Simulation summary

- Gd5Se2O10Br3 in No. 12, substitutional In on the Se site, 1-in-4 replacement: PBEsol a 12.24 angstrom, lattice constant b 5.473 angstrom, c 10.29 angstrom, average distance from the impurity site to the 3 nearest atoms 2.114 angstrom, relative change in volume per atom 2.369 %
- Ba2PbB6O12 in R-3, Rb substituting for Ba, 1 in 4: r2SCAN+rVV10 substitution energy E_sub 4.26 eV
- BaAuSn in P-6m2: PBEsol formation energy per atom -0.71 eV per atom
- TiCoGe2 in P4/nmm: PBEsol+DMFT calculated VBM–CBM gap 0.00 eV
- ScHCl in R-3m: HSE06+D3(BJ) density of states within about 0.4 eV of the Fermi energy 0.179 states/eV per atom
- zirconia in No. 60: HISS elastic Debye temperature θ_D 536.0 K
- PtSSe in No. 166: B3PW91 calculated largest E_g near the Fermi energy 1.066 eV, calculated energy gap between occupied and unoccupied states 1.066 eV
- ordered InAs0.875Sb0.125 in No. 146, substitutional N on the As site (site 2 of 3), 1-in-14 replacement: r2SCAN a 10.57 angstrom, c 12.87 angstrom, average distance from the impurity site to the 4 nearest atoms 2.243 angstrom, relative change in volume per atom -3.415 %